Computed values

When wurtzite MgS [P6<sub>3</sub>mc, no. 186] is calculated with HISS, the bulk elastic modulus is 62 GPa. Experiment gives MgS (Fm-3m) a bulk modulus of 78.9 GPa.

We ran MACE-MPA-0 (machine-learned potential) on Cd1 Cr1 Hf2 [P4/mmm, no. 123] and found that its bulk elastic modulus is 87 GPa.

When Co2NiCuIn4 [Pmm2] is calculated with SevenNet-0 (machine-learned potential), the bulk elastic modulus is 118 GPa.

When Ru3 V1 [Pm-3m, no. 221] is calculated with MACE-MPA-0 (machine-learned potential), the bulk elastic modulus is 262 GPa.

When Li1 P1 Sr1 [P-6m2, no. 187] is calculated with r2SCAN, the bulk elastic modulus is 45 GPa.

We ran PET-OMat-S (machine-learned potential) on La1 Mn2 [Fd-3m, no. 227] (remark: not the ground state) and found that its bulk elastic modulus is 43 GPa.

We ran r2SCAN on Fe1 Mo1 Pt2 [P4/mmm, no. 123] and found that its bulk elastic modulus is 247 GPa.

When C2 Ge1 Si2 Sn1 [Pmm2, no. 25] (SL with (m, n) = (2, 2)) is calculated with PET-OMat-S (machine-learned potential), the bulk elastic modulus is 112 GPa.

When Co1 Ir3 Ni1 Pt1 [Pc, no. 7] (SL with (m, n) = (2, 2)) is calculated with PET-OMat-S (machine-learned potential), the bulk elastic modulus is 264 GPa.

We ran MACE-MPA-0 (machine-learned potential) on Co1 Pd1 Si2 [Pmn2<sub>1</sub>, no. 31] (SL with (m, n) = (2, 2)) and found that its bulk elastic modulus is 163 GPa.

We ran PET-OMat-S (machine-learned potential) on Mg2 Sn2 Sr1 [I4/mmm, no. 139] and found that its bulk elastic modulus is 37 GPa.

When Cl1 H2 I3 Y2 [P3m1, no. 156] is calculated with rVV10, the bulk elastic modulus is 30 GPa.

We ran MACE-MPA-0 (machine-learned potential) on Ta2NiIrP2 [P21/m] (4 + 4 superlattice) and found that its bulk elastic modulus is 268 GPa.

We ran PET-OMat-S (machine-learned potential) on Co1 Ir1 Nb2 Ni8 [P-4m2, no. 115] (SL with (m, n) = (1, 1)) and found that its bulk elastic modulus is 220 GPa.

When Cu2 Ni2 Rh1 Ti1 [P-4m2, no. 115] (SL with (m, n) = (2, 2)) is calculated with PET-OMat-S (machine-learned potential), the bulk elastic modulus is 182 GPa.

We ran SevenNet-l3i5 (machine-learned potential) on Ga1 Pt1 Si1 [P4/nmm, no. 129] and found that its bulk elastic modulus is 111 GPa.

When CaF2-type PtAl<sub>2</sub> is calculated with r2SCAN, the bulk elastic modulus is 142 GPa.

When ordered Cd<sub>0.5</sub>Hg<sub>0.5</sub>Te [P3m1, no. 156] (SL with (m, n) = (3, 3)) is calculated with PET-OMat-S+D3(BJ) (machine-learned potential), the bulk elastic modulus is 41 GPa.

When ordered Sr<sub>0.5</sub>Ca<sub>0.5</sub>Ir [Pmc2<sub>1</sub>, no. 26] is calculated with PET-OMAD-S (machine-learned potential), the bulk elastic modulus is 69 GPa.

We ran PBEsol on Eu1 H1 Li1 Te1 [P4/nmm, no. 129] and found that its bulk elastic modulus is 39 GPa.

When Mg2RuIrZn2 [Amm2] (1 + 1 superlattice) is calculated with PET-OMat-S (machine-learned potential), the bulk elastic modulus is 118 GPa.

We ran EAM (force field) on Ag1 Cu2 Pt1 [P2/c, no. 13] (SL with (m, n) = (2, 2)) and found that its bulk elastic modulus is 129 GPa.

We ran PET-MAD-S 1.6 (machine-learned potential) on I2 Pb3 Se2 [C2/m, no. 12] and found that its bulk elastic modulus is 16 GPa.

We ran PBEsol on Ge1 Pt1 Si2 Sr1 [I4mm, no. 107] and found that its bulk elastic modulus is 101 GPa.